When a native Si interstitial (Siᵢ) in tungsten disilicide (WSi₂) (I4/mmm) (in an open site, not as a dumbbell, lowest such form found) is calculated with PBEsol + dilute-defect thermodynamics (remark: not checked against measurements; may not be converged with the cell's size), the effective defect formation energy E_f,eff from the local Arrhenius slope of concentration at 300 °C, stoichiometric compound is 5.93 eV, the effective formation energy at 300 °C with 0.2 at.% excess Si is 4.93 eV and the effective formation energy at 300 °C with 0.2 at.% excess W is 7.56 eV. We ran r2SCAN + dilute-defect thermodynamics on Si on Mo's site in MoSi2 (I4/mmm) (remark: not checked against measurements; may not be converged with the cell's size) and found that its effective defect formation energy E_f,eff from the local Arrhenius slope of concentration at 300 °C, stoichiometric compound is 4.02 eV, its effective formation energy at 300 °C with 0.2 at.% excess Mo is 9.33 eV and its effective formation energy at 300 °C with 0.2 at.% excess Si is 0.43 eV.